Calculated properties

cubic Se (space group Pm3̄m), (1 1 1) facet, 9.7 Å film | hybrid DFT (HSE06) | computed band gap 0.20 eV [experimental value: bulk Se (hexagonal, P3121): band gap = 1.74 eV (300 K, direct)]
monoclinic Ag1 Cu3 S8 Si2 Zn2 (space group C2) | hybrid DFT (HSE06) | computed band gap 2.89 eV
orthorhombic As4 In5 P1 (space group Imm2) | HSE03 | computed band gap 0.43 eV
tetragonal Ag1 S2 Y1 (space group P4̄2₁m), (0 0 1) facet, 12.2 Å film | r2SCAN+SOC | computed band gap 2.15 eV
monoclinic Pb5 S1 Se2 Te2 (space group C2/m) | HSEsol | computed band gap 0.79 eV
tetragonal Hg1 Na1 P1 S4 (space group I4̄), (1 0 0) facet, 9.5 Å film | DFT (PBEsol) (remark: doubtful: the cells may differ in a second way, such as a distortion that only some of them made, so their differences needn't come from the stated change) | computed band gap 2.41 eV
trigonal Hf2 S1 (space group P3̄m1), (112̄0) facet, 5.1 Å film | r2SCAN+SOC | computed band gap 0.00 eV
rhombohedral Sc2 Te3 (space group R3̄c), (0001) facet, 6.6 Å film | hybrid DFT (HSE06) | computed band gap 1.42 eV
monoclinic Cs2 S1 Te2 Zn2 (space group C2/m), (0 1 0) facet, 11.0 Å film | OFR2 | computed band gap 2.09 eV
hexagonal Ge1 Sn1 (space group P6₃/mmc), (101̄0) facet, 11.2 Å film, hydrogen-capped | hybrid DFT (HSE06) | computed band gap 0.96 eV
monoclinic C2 N2 Ti3 V1 (space group C2/m), (0 1 0) facet, 6.0 Å film | hybrid DFT (HSE06) | computed band gap 0.00 eV
hexagonal As1 Sb1 Y2 (space group P6₃/mmc) | hybrid DFT (HSE06) | computed band gap 0.00 eV
orthorhombic As2 Ga3 P1 (space group C222₁), (1 1 0) facet, 10.6 Å film | HISS+SOC | computed band gap 1.74 eV
orthorhombic Ag1 Cu4 Ni3 (space group Pmm2) | HSE03 | computed band gap 0.00 eV
tetragonal K2 La1 N4 Re1 (space group I4̄), (1 0 0) facet, 9.1 Å film | r2SCAN+SOC | computed band gap 1.88 eV
hexagonal Nb1 Ni3 (space group P6₃/mmc), (0001) facet, 8.5 Å film | hybrid DFT (HSE06) | computed band gap 0.00 eV